| compound | symmetry | functional | remark | energy of mixing ΔE<sub>mix</sub> (reference states: ZnS and HgS, both in space group P63mc) [meV/atom] |
|---|---|---|---|---|
| ZnHgS<sub>2</sub> | Pmc2<sub>1</sub> | HSE06 | doubtful: it includes the strain energy of another functional's geometry | 11.00 |